Calculated properties

BOC(CH3)(CHC(CH3)(O)) adsorbed on Mo(321) was studied in rev-vdW-DF2 (remark: this method missed its lab check; some starts fell apart, so it may be short-lived), where its E_form using BH3, H2O, CH4 and H2 gases as references equals 0.72 eV.

N on S's site next to Ta on Mo's site in 2H-MoS2 (P63/mmc) (2H polytype, at the measured lattice, charge 0, Cs symmetry, local vibrational mode: the 2nd highest of 4) was studied in HSE06 hybrid DFT, where its harmonic frequency equals 620 cm⁻¹.

The removal of one surface atom as SiF(g) on Si0.5Ge0.5(100)-(2×1), with one H on each dimer atom, after replacing 0.8 H per nm² by F (1.23 nm² cell) was studied in r2SCAN+rVV10 (remark: not checked against measurements; an upper bound; one random arrangement of the alloy), where its removal energy at the easiest site found, with any ligands taken from the surface equals 6.15 eV.

Ni_3/GaAs(110) (clean surface) (minimum-energy geometry found, adsorbate–surface reaction allowed) was studied in rev-vdW-DF2 (remark: the same calculation in r2SCAN+rVV10 missed its lab check; an atom lies within the surface; it reacts with the surface, and a lower structure may well be missing), where its energy gain per atom on clustering of isolated adatoms (positive if clustering is favorable) equals 0.31 eV and its E_form per atom (vs. bulk metal) equals 0.66 eV.

Within HSE06 on r2SCAN geometries, a Zn atom (bonded to 4 O; 3.07 Å from the defect) at interstitial H (charge +1; as a hydroxyl; nearest metals Zn at 2.5 Å, Zn at 2.5 Å, In at 2.7 Å, In at 2.9 Å and Zn at 3.1 Å) in In-Zn-O in the amorphous phase (In:Zn at. ratio 1:2) (remark: such values missed their lab check; a learned potential made the glass; includes a lasting rearrangement of the glass) is found to have a ⁶⁷Zn NMR quadrupolar coupling parameter C_Q of -11.2 MHz.

the gas-phase reaction Sc(NEtMe)3 + NH3 → Sc(NH2)(NEtMe)2 + HNEtMe was studied in ωB97M-V//PBE0-D3(BJ) (remark: not checked against measurements; the saddle lies below the separated products; the reactants first form a complex; the barrier from the reactants' complex may be much higher), where its ΔH‡ (298 K), one step, relative to separated reactants equals -58.5 kJ mol⁻¹, its one-step Gibbs activation energy at 298 K and 1 bar with respect to the free reactants equals -13 kJ mol⁻¹, its one-step Gibbs activation energy at 500 K and 1 bar with respect to the free reactants equals 19 kJ mol⁻¹ and its one-step Gibbs activation energy at 700 K and 1 bar with respect to the free reactants equals 50 kJ mol⁻¹.

Within ωB97M-V/SMD//B3LYP-D4 with no outer waters, [SnCl2(OH)4]²⁻(aq) (octahedral structure, 2S + 1 = 1) is found to have an energy of the highest occupied molecular orbital of -9.699 eV, a LUMO energy level (E_LUMO, potentially a diffuse state) of 0.423 eV, a solvation energy ΔE_solv in implicit solvent of -812.6 kJ mol⁻¹ and an electric dipole moment with respect to the center of mass of 3.25 D.

the reaction Ta((CH3)3CN)(N(CH3)2)2(NH3)* → Ta((CH3)3CN)(N(CH3)2)(NH3)* + N(CH3)2* on N-terminated ε-TaN(10-11) was studied in harmonic transition-state theory on optB88-vdW//rev-vdW-DF2 (remark: the same calculation in rev-vdW-DF2 missed its lab check on barriers; the barrier may be too low, as DFT didn't follow the whole path), where its log₁₀ of the forward rate constant k_f (s⁻¹) at 200 °C equals 7.8, its log₁₀ of the forward rate constant k_f (s⁻¹) at 300 °C equals 8.9, its log₁₀ of the forward rate constant k_f (s⁻¹) at 400 °C equals 9.6 and its log10 of the reverse rate constant in s⁻¹ at 300 °C, per site at unit coverages equals -1.7.

Li_i in zinc-blende BP (+1 charge state, excluding phonon scattering by free carriers) was studied in HSE06 (partly with r2SCAN force constants) + T-matrix and Boltzmann transport (remark: the same calculation in r2SCAN missed its lab check on dopants that give free carriers), where its defect concentration n_d that lowers κ_L by 10% at 300 K equals 2.9e+19 per cm³ and its defect concentration n_d that lowers κ_L by 50% at 300 K equals 5.4e+20 per cm³.

A Ga atom (neighbours O at 1.86, 1.86, 1.89 and 1.94 Å; nearest metal Ga at 3.09 Å; 4.28 Å from the defect) at an O vacancy (charge +1; the missing O was bonded to 2 Ga and 2 Zn; nearest metals Ga at 1.8 Å, Ga at 2.0 Å, Zn at 2.5 Å, Zn at 2.5 Å and Zn at 2.8 Å) in amorphous Ga-Zn oxide (Ga:Zn = 2:1) was studied in LAK on r2SCAN geometries (remark: not checked against measurements; a learned potential made the glass; the isotropic part lacks core polarization; this form is never the stable one in HSE06), where its isotropic component of the ⁶⁹Ga hyperfine coupling tensor equals 397 MHz, its smallest-magnitude principal value of the ⁶⁹Ga hyperfine tensor equals 388 MHz, its intermediate-magnitude principal value of the ⁶⁹Ga hyperfine tensor equals 389 MHz and its largest-magnitude principal value of the ⁶⁹Ga hyperfine tensor equals 414 MHz.

Within ωB97M-V/SMD//B3LYP-D4, Si–O scission in SiO2 by F⁻(aq) with NH4⁺(aq) (cluster model: Si(OH)F2-OSiH3) (3 additional explicit water molecules, 1 M preassociated etchant, associative pathway) (remark: this method missed its lab check) is found to have a relative Gibbs energy of the pre-reactive complex (25 °C, separated reactants as zero) of 10.3 kJ mol⁻¹, a Gibbs free energy change at 25 °C from the separated reactants to transition state 1 (Si-F bond-forming step) of 13.5 kJ mol⁻¹, a Gibbs free energy of the first intermediate (adduct) relative to the separated reactants at 25 °C of -13.8 kJ mol⁻¹, a G_rel(TS2) at 25 °C (Si–O bond making, isolated reactants = 0) of 15.7 kJ mol⁻¹, a Gibbs free energy of the second intermediate (adduct) relative to the separated reactants at 25 °C of 8.5 kJ mol⁻¹ and a ΔG‡ of TS3 (step with 3 H transfers) with respect to the separated reactants at 25 °C of 46.2 kJ mol⁻¹.

The reaction Al-O + H2O → Al-OH + H-O of one molecule with one Al-O bond in amorphous Al2O3 (at one 1.78 Å bond picked as typical, with the attacked Al bonded to 5 O, and the leaving O to 3 Al at angles of 129° and 136° to the bond) was studied in r2SCAN+rVV10 (remark: barely checked against measurements; a learned potential made the glass; other bonds change too; probably about 0.2 eV too low, to judge by coupled cluster on molecules; the search is unsure in glasses with a metal; the attacked bond doesn't fully break; a higher saddle may lie on the way), where its E_TS (vs. free gas + empty glass) equals 1.57 eV.

The reaction [C4H9O3P]H* + Hf(NMe2)4 → [C4H9O3P]Hf(NMe2)3* + HNMe2 (Hf(NMe2)4 = tetrakis(dimethylamido)hafnium) at a full inhibitor layer of butylphosphonic acid (bound by BuPO3H2 + OH* → PC4H10O3* + H2O; 3.4 per nm²), less one molecule per cell, on OH-terminated amorphous SiO2 (4.1 OH nm⁻²) (1.45 nm² surface unit cell, gas-phase pressure of 10 Pa) was studied in transition-state theory on ωB97M-V//r2SCAN+rVV10 (remark: not checked against measurements; a chelated product may be lower; an upper limit; one patch of a glass that a learned potential made; the slab has a lower form; with estimated vibrations), where its Arrhenius activation energy of the gaseous product's desorption step, 250 °C equals 1.03 eV and its lg(k_des/s⁻¹) for gaseous product desorption, T = 250 °C equals 6.9.

the Cu monomer on Co(0001) with a quarter of the first-layer atoms replaced by Au was studied in RPBE (remark: the added element's arrangement is assumed), where its nearest-neighbour distance to Co at the preferred adsorption site equals 2.45 Å, its adatom height at the lowest-energy site, relative to the outermost atom of the clean surface equals 1.42 Å, its Bader partial charge at the energetically preferred site equals 0.10 e and its Hirshfeld spin moment (absolute value) of the adsorbed atom at its global-minimum adsorption site equals 0.07 Bohr magnetons.

Within RPBE//r2SCAN+rVV10, the reaction H* + H* → H2(g) (recombinative desorption) at the two atoms of one dimer (Ge-H and Sn-H) on hydrogen-terminated Ge(001)-2×1 surface (in-plane supercell area 2.56 nm²) (remark: r2SCAN+rVV10 missed its lab check on barriers; a higher saddle may lie on the way; the surface rearranged as it relaxed) is found to have an activation energy of 1.59 eV and a barrier for the back reaction of the adsorbed products of 1.07 eV.

Within rev-vdW-DF2, c-C(CH3)CHC(CH3)OSiO/Rh(111) is found to have a Bader net charge Q_ads of 0.92 e, a ΔΦ_ads at an area of 1.01 nm² per adsorbate of -1.63 eV and a largest harmonic frequency of the adsorbed species of 3126 cm⁻¹.

Within r2SCAN meta-GGA, substitutional N at the O site in a-InGaZnO with In:Ga:Zn = 1:3:2 (E_F = E_CBM, chemical potentials from ½N2 and ½O2, O site with bonds of 1.79 Å to Ga, 1.94 and 2.10 Å to Zn and 2.41 Å to In before substitution) (remark: a learned potential made the glass; not checked against measurements, and a related check on crystals missed; one site in one model; includes a lasting rearrangement of the glass) is found to have a formation energy at charge +1 of 5.48 eV.

the dissociative (e,2e) ionization of gas-phase Ir(PH3) to Ir⁺ and neutral PH3 was studied in ωB97M-V//ωB97X-D3(BJ) (remark: not checked against measurements; a ground state's spin is unsure), where its minimum energy thermochemically required for the reaction at 0 K equals 10.81 eV.

the gas-phase dissociative ionization e⁻ + SnMe(OMe) → Sn(OMe)⁺ + CH3 + 2 e⁻ was studied in B2GP-PLYP-D3(BJ)//ωB97X-D3(BJ) (remark: not checked against measurements), where its minimum energy thermochemically required for the reaction at 0 K equals 8.77 eV.

Within HSE06-D3//r2SCAN+rVV10, AlHMe2 adsorbed on hydroxylated monoclinic ZrO2(-111), with 4.5 bridging OH per nm² (coverage 0.75 per nm², intact) (remark: not checked against measurements; counts from the monomer, though the vapour can be largely dimers; a bond of the surface opens) is found to have an adsorption energy, negative when adsorption is favourable of -2.93 eV.

Ru_Pb in tetragonal TiPbO3 was studied in r2SCAN meta-GGA (remark: the spin is unsure), where its local magnetic moment on the Ru atom in charge state 0, within its PAW sphere equals 1.78 Bohr magnetons and its local magnetic moment on the Ru atom in charge state -1, within its PAW sphere equals 0.84 Bohr magnetons.

one Re atom on free-standing monolayer 1H-MoS2 with O in place of one S of the upper face was studied in r2SCAN+rVV10 (remark: not checked against measurements), where its energy barrier for passing through the monolayer from its lowest-energy site equals 3.21 eV.

The reaction MoO2Cl2 → MoO2Cl* + Cl* (dissociative adsorption) on bare Ti(0001) (1.19 nm² cell) was studied in r2SCAN+rVV10 (remark: other bonds change too; r2SCAN+rVV10's magnetism here may be an artefact; the saddle covers only a later part of the step), where its ZPVE correction to the barrier height, referenced to the path's starting point equals -0.01 eV and its zero-point energy correction to the transition-state energy relative to the separated reactants equals 0.01 eV.

Within LAK with a full core hole on r2SCAN geometries, an O atom (neighbours Zn at 1.88 Å (which has 2 O), Zn at 1.89 Å (4 O), In at 2.14 Å (5 O); 3.3 Å from the defect) at an O vacancy (charge 0; the missing O was bonded to 2 In, 1 Ga and 1 Zn; nearest metals Zn at 1.5 Å, Ga at 1.6 Å, In at 2.3 Å, In at 2.6 Å and Zn at 3.8 Å) in InGaZnO4 (amorphous, low density, 5.53 g/cm³) (1 eV broadening applied, energy calibrant: measured ZnO peak) (remark: not checked against measurements; a learned potential made the glass) is found to have a cross section at the 1st of 2 maxima in the O K-edge NEXAFS spectrum of 1.03 Mb and an O K-edge XAS intensity at the top of peak 2 of 2 (as a cross section) of 0.51 Mb.